First-principles data

Pb4AtI7 [Cm]
functional: HSE06
remark: doubtful: it includes the strain energy of another functional's geometry
mixing energy relative to PbAt₂ and PbI₂ in the P63mc structure: 0.256 meV atom⁻¹

ScZr4TaSi4 [P4/m]
functional: WC
near-Fermi-level density of states (DOS, window half-width ≈ 0.2 eV): 0.806 states/eV per atom

Al₂BP₂As [I4̄m2]
functional: r²SCAN+D3(BJ)
remark: doubtful: it includes the strain energy of another functional's geometry
E_form: -0.34 eV atom⁻¹

VPd₂Al [Fm3̄m]
functional: r²SCAN+rVV10
remark: not the ground state
magnetic moment per atom: 0.59 μB/atom